Simulation summary

Compound & System & Method & Remark & Result \\
\hline
SiH2I2(a) → SiHI2(a) + H(a) on the Si-terminated (10-12) face of NbSi2 & - & r2SCAN+rVV10//rev-vdW-DF2 & the same calculation in rev-vdW-DF2 missed its lab check; an adsorbate has partly split; the barrier may be far too high, as the top wasn't joined to the reactant; it probably has a faster way to split; no saddle, as the path falls straight to the products; further bonds break past the saddle & energy of the proposed path's top above the adsorbed reactant 0.48 eV \\
non-crystalline In-Ga oxide of metal composition In:Ga = 1:2 & O atom (bonded to 1 In and 2 Ga; 3.76 Å from the defect) at an O vacancy (charge 0; the missing O was bonded to 1 In and 2 Ga; nearest metals Ga at 1.7 Å, In at 1.8 Å, Ga at 2.4 Å, Ga at 3.4 Å and Ga at 3.4 Å) & DFT-r2SCAN & not checked against measurements; a learned potential made the glass; it may ionize in a larger cell; with the core hole its sign may differ & initial-state O 1s binding-energy shift (relative to its element's mean in the defect-free film) 0.60 eV; initial-state O 1s binding-energy shift (relative to the same atom without the defect) 0.03 eV \\